Calculated properties

crystal	space group	functional	result
C₁₀H₁₀F₂O₆	P1̄, #2	r2SCAN+rVV10	mean Bader basin volume (C) 7.3 Å³; mean Bader basin volume (H) 5.7 Å³; mean Bader basin volume (O) 15.1 Å³; mean Bader basin volume (F) 14.2 Å³
La2CoZnIn	P4/mmm	r²SCAN	unscreened plasma energy of free electrons 3.89 eV; least unscreened plasma energy over polarisations 3.62 eV; lowest plasmon 11.76 eV; plasmonic quality −ε1/ε2 at 633 nm 0.32; sunlight absorbed by an opaque piece 38 %; daylight through a 10 nm film 29 %
SrCuSF	P4/nmm	r2SCAN shifted to the HSE06 gap	refractive index at 589 nm (across c) 2.36; refractive index at 589 nm (along c) 2.20
AcPaHfS6	P-31c	r2SCAN+rVV10	theoretical least direct gap with spin-orbit coupling 2.00 eV